First-principles data

With r2SCAN+SOC, we obtain for the (110) surface of TiNb in P4/mmm (14.5 Å film) a D(E) averaged from about 0.2 eV below to about 0.2 eV above EF of 1.501 states/eV per atom. Calculations on the (010) surface of UFeSi in Pnma (7.7 Å film) with SOGGA yield a D(E) averaged from about 0.2 eV below to about 0.2 eV above EF of 1.612 states/eV per atom. With PBEsol, we obtain for Ni1 P2 Zr2(11-20) in P6₃/mmc, hexagonal (d_slab = 5.6 Å) a D(E) averaged from about 0.2 eV below to about 0.2 eV above EF of 0.590 states/eV per atom. With r2SCAN+rVV10, we obtain for a 2D form of Pd2 Pt1 Se3 Te3 in R3, rhombohedral (2-layer) (remark: doubtful) a D(E) averaged from about 0.2 eV below to about 0.2 eV above EF of 0.227 states/eV per atom.